Simulation summary

amorphous In-Ga-Zn oxide (In:Ga:Zn = 3:1:2), O atom (neighbours Zn at 2.07 Å (which has 4 O), In at 2.15 Å (5 O), In at 2.20 Å (5 O), In at 2.25 Å (5 O); 3.34 Å from the defect) at an O vacancy (charge +2; the missing O was bonded to 3 In and 1 Zn; nearest metals Zn at 1.9 Å, In at 1.9 Å, In at 2.6 Å, In at 2.9 Å and In at 3.0 Å) by r2SCAN (remark: such values missed their lab check; a learned potential made the glass) => electric quadrupole coupling constant C_Q of the O-17 nucleus 2.26 MHz, quadrupole asymmetry parameter η 0.30